Calculated properties

trigonal Bi4Mg5Ba [P-3m1]
functional: r2SCAN+rVV10
effective mass of conduction electrons within the a–b plane: 0.25 m_0
electron effective mass along [001]: 0.63 m_0

triclinic AgK2SbCl6 [P-1]
functional: r2SCAN+rVV10
electron effective mass along a direction 16° from [101]: 0.44 m_0
m_e* at 20° from the (010) plane normal: 0.60 m_0
electron effective mass along a direction 15° from [10−1]: 0.65 m_0

tetragonal Cu2YGdO2Te2 [P4mm]
functional: DFT (r2SCAN)
effective mass of conduction electrons within the a–b plane: 3.5 m_0
electron effective mass along [001]: 1.1 m_0

MnPS3 [P-31m]
functional: r2SCAN+rVV10
effective mass of conduction electrons within the a–b plane: 0.83 m_0
electron effective mass along [001]: 7.5 m_0